{"compound": "4H-carborundum", "system": "electron transport", "method": "r2SCAN+SOC", "(S²σ/τ)_max at T = 300 K [×10¹⁰ W/(m K² s)]": 13, "(S²σ/τ)_max at T = 600 K [×10¹⁰ W/(m K² s)]": 44, "(S²σ/τ)_max at T = 900 K [×10¹⁰ W/(m K² s)]": 83}
{"compound": "calcium magnesium nitride", "space_group": "#164", "system": "electron transport", "method": "r2SCAN+SOC", "(PF/τ)_max (300 K, abs(S) ≥ 100 μV/K) [×10¹⁰ W/(m K² s)]": 12}
{"compound": "tetragonal dibarium magnesium disilicate", "system": "electron transport", "method": "HSE06+SOC", "(S²σ/τ)_max at T = 300 K [×10¹⁰ W/(m K² s)]": 2.8, "(S²σ/τ)_max at T = 600 K [×10¹⁰ W/(m K² s)]": 7.8, "(S²σ/τ)_max at T = 900 K [×10¹⁰ W/(m K² s)]": 14}
{"compound": "InSiSe3", "space_group": "P-31m", "system": "electrons", "method": "HSE06+SOC", "(PF/τ)_max (300 K, abs(S) ≥ 100 μV/K) [×10¹⁰ W/(m K² s)]": 1.6, "(PF/τ)_max (600 K, abs(S) ≥ 100 μV/K) [×10¹⁰ W/(m K² s)]": 5.7}